compound; space group; method; fraction of the positive contribution to thermal expansion canceled by modes with negative Grüneisen parameters at 300 K (HSE06) [%]
K4Zn3F10; I4/mmm; first-order quasi-harmonic phonons in HSE06 (with r2SCAN's k-mesh correction); 0.00